Simulation summary

Formula & System & Theory & Remark & Result \\
\hline
a free-standing (-111) film of 6 cation layers cut from monoclinic (P21/c) ZrO2 & with 2 H2O taken up on each face, doped with 2 Gd for Zr and 1 O vacancy per 44 Å² cell, dopants in the outermost cation layer & LDA on r2SCAN+rVV10 geometries & not checked against measurements & dissolution energy of bixbyite Gd2O3 with displaced host cations forming monoclinic ZrO2 -0.293 eV per Gd \\
unsupported (001) nanosheet comprising 6 cationic layers of antipolar Pbca-HfO2 & indexed on a 10.0 × 5.2 × 5.0 Å cell, bare, doped with 2 Gd for Hf and 1 O vacancy per 52 Å² cell, dopants in the outermost cation layer & PBEsol on r2SCAN+rVV10 geometries & not checked against measurements & dissolution energy of bixbyite Gd2O3 with displaced host cations forming monoclinic HfO2 -0.302 eV per Gd; vacuum-level offset of the doped film minus that of the undoped film (dopant-side face relative to the opposite face) -1.66 eV \\
a free-standing (010) film of 6 cation layers cut from polar orthorhombic (Pca21) Hf0.5Zr0.5O2 & polar axis c, Hf and Zr in alternate planes, 2×1 cell, bare, doped with 2 Gd for Hf and 1 O vacancy per 53 Å² cell, dopants in the outermost cation layer & LDA on r2SCAN+rVV10 geometries & not checked against measurements & dissolution energy of bixbyite Gd2O3 with displaced host cations forming monoclinic HfO2 -0.298 eV per Gd; vacuum-level offset of the doped film minus that of the undoped film (dopant-side face relative to the opposite face) -1.63 eV \\